DFT results

[PET-MAD-S 1.6 (machine-learned potential)] Ir₆Al₂B [#225]: shear modulus (Hill average) = 122.6 GPa, Young's modulus (Hill average) = 319.6 GPa, elastic constant C11 = 432.0 GPa, elastic constant C12 = 190.8 GPa, elastic constant C44 = 123.9 GPa, Poisson's ratio (Hill average) = 0.304
[PET-OMAD-S (machine-learned potential)] Cd₄SSe₂Te [#115]: shear modulus (Hill average) = 15.06 GPa, Young's modulus (Hill average) = 41.07 GPa, elastic constant C11 = 76.05 GPa, elastic constant C12 = 31.80 GPa, elastic constant C13 = 44.15 GPa, elastic constant C33 = 59.94 GPa
[PET-OMat-S (machine-learned potential)] Ti₂TaIn [#123]: shear modulus (Hill average) = 51.38 GPa, Young's modulus (Hill average) = 133.7 GPa, elastic constant C11 = 148.4 GPa, elastic constant C12 = 111.6 GPa, elastic constant C13 = 88.60 GPa, elastic constant C33 = 137.8 GPa
[WC] Cs₂SCl₄Br₂ [#139]: shear modulus (Hill average) = 7.55 GPa, Young's modulus (Hill average) = 18.91 GPa, elastic constant C11 = 25.25 GPa, elastic constant C12 = 5.45 GPa, elastic constant C13 = 8.78 GPa
[MACE-MPA-0 (machine-learned potential)] Cu2CdSnS2Se2 [C2]: shear modulus (Hill average) = 19.68 GPa, Young's modulus (Hill average) = 52.74 GPa, Poisson's ratio (Hill average) = 0.340, longitudinal speed of sound in a polycrystal = 3.978 km/s, transverse speed of sound in a polycrystal = 1.960 km/s, elastic Debye temperature = 228.7 K
[MACE-MPA-0 (machine-learned potential)] Zr₄AuCu [#65]: shear modulus (Hill average) = 40.33 GPa, Young's modulus (Hill average) = 108.6 GPa, Poisson's ratio (Hill average) = 0.347, longitudinal speed of sound in a polycrystal = 4.504 km/s, transverse speed of sound in a polycrystal = 2.182 km/s, elastic Debye temperature = 267.1 K
[LDA] Y4Te3S4 [C2/m]: shear modulus (Hill average) = 29.39 GPa, Young's modulus (Hill average) = 76.13 GPa, Poisson's ratio (Hill average) = 0.295, longitudinal speed of sound in a polycrystal = 4.467 km/s, transverse speed of sound in a polycrystal = 2.407 km/s
[MACE-MPA-0 (machine-learned potential)] TaFe₄Pd [#216]: shear modulus (Hill average) = 98.15 GPa, Young's modulus (Hill average) = 254.3 GPa, elastic constant C11 = 321.9 GPa, elastic constant C12 = 149.7 GPa, elastic constant C44 = 107.1 GPa, Poisson's ratio (Hill average) = 0.295
[Stillinger-Weber (force field)] Zn₃HgSe₂STe [#6]: shear modulus (Hill average) = 29.58 GPa, Young's modulus (Hill average) = 78.10 GPa, highest zone-centre vibration of the computed cell = 408.0 cm⁻¹, energy of mixing from Hg4Se2STe and Zn4Se2STe in the Pm structure = 15.82 meV/atom, Poisson's ratio (Hill average) = 0.320, longitudinal speed of sound in a polycrystal = 4.315 km/s
[PBEsol] HgZnSeTe [#156]: shear modulus (Hill average) = 16.67 GPa, Young's modulus (Hill average) = 44.91 GPa, elastic constant C11 = 68.24 GPa, elastic constant C12 = 38.42 GPa, elastic constant C13 = 33.50 GPa, elastic constant C33 = 95.81 GPa
[MACE-MPA-0 (machine-learned potential)] Sn3PbGe4Si4 [P1]: shear modulus (Hill average) = 22.92 GPa, Young's modulus (Hill average) = 60.42 GPa, highest zone-centre vibration of the computed cell = 346.5 cm⁻¹, energy of mixing from SnGeSi and PbGeSi in the C2/m structure = 4.299 meV/atom, Poisson's ratio (Hill average) = 0.318, longitudinal speed of sound in a polycrystal = 4.086 km/s
[PET-MAD-S 1.6 (machine-learned potential)] CaLaLiS₃ [#12]: shear modulus (Hill average) = 21.09 GPa, Young's modulus (Hill average) = 54.33 GPa, Poisson's ratio (Hill average) = 0.288, longitudinal speed of sound in a polycrystal = 4.612 km/s, transverse speed of sound in a polycrystal = 2.515 km/s, elastic Debye temperature = 291.9 K